DFT results

Q: What does GGA-PBEsol give for rock-salt zirconium(III) nitride (Fm-3m, no. 225) (biaxially strained by -0.8% in the (111) plane)?
A: The computed VBM–CBM gap is 0.0 eV.
In the lab, unstrained ZrN (NaCl type, Fm-3m) shows a band gap of 0 eV (a metal, no gap).

Task: estimate the GGA-PBEsol result for Sr3PbS4 (Pmmm, no. 47).
Answer: computed VBM–CBM gap 2.1 eV

Task: estimate the r²SCAN+rVV10 result for GaAlN2 (R3m, no. 160) (biaxially strained by -1% in the (10-10) plane).
Answer: computed VBM–CBM gap 3.1 eV

Task: estimate the r²SCAN result for Sr2OTe (P4/nmm, no. 129).
Answer: computed VBM–CBM gap 2.4 eV